| crystal | case | theory | remark | impurity–vacancy binding energy with a neighboring V_Hf (positive values mean attraction) [eV] | vacancy-hop activation energy relative to Hf self-diffusion (migration barrier difference minus binding energy) [eV] |
|---|---|---|---|---|---|
| P substituting for Hf in amorphous Hf41Si11N48 | mean over sites | RPBE on r2SCAN geometries | not checked against measurements; a learned potential made the glass; some hops differ from the host atom's; only 1 site gave a value; sites were chosen for an easy hop of the host's atom | 0.14 | 0.27 |